DFT results

Formula; Symmetry; System; Theory; Result; lab value
polar orthorhombic HfO2; Pca2_1; -1% [100] uniaxial strain; PBEsol; "lowest ω_opt(Γ) (< 0 if imaginary) 123.9 cm⁻¹; direction-averaged optical dielectric constant 5.076; isotropically averaged refractive index n(λ → ∞) 2.253"; unstrained HfO2 (phase not stated): electronic permittivity = 4 (refractive index squared), refractive index = 1.95 (infrared)
trigonal Au2ScGaS4; P-3m1; -; SevenNet-0 (machine-learned potential); lowest ω_opt(Γ) (< 0 if imaginary) 26.99 cm⁻¹; -
tetragonal Li2PbAl; P4/mmm; -; PET-OMAD-S (machine-learned potential); lowest ω_opt(Γ) (< 0 if imaginary) -66.46 cm⁻¹; -
trigonal Ag2CeAs2; P-3m1; -; PET-OMat-S (machine-learned potential); lowest ω_opt(Γ) (< 0 if imaginary) 69.61 cm⁻¹; -